Crystal & Space group & Method & Mean Bader basin volume (Na) [Å³] & Mean Bader basin volume (Li) [Å³] & Mean Bader basin volume (Ta) [Å³] & Mean Bader basin volume (O) [Å³] \\
\hline
rhombohedral sodium lithium tantalum oxide (NaLi$_6$TaO$_6$) & R$\bar{3}$m & r2SCAN & 9.9 & 2.8 & 9.0 & 16.7 \\